DFT results

Calculations on HgRu₂Si in P4/mmm (+1.2% axial strain in the [110] direction) with DFT-PBEsol yield a mean lateral strain ε_lat of -0.412 %.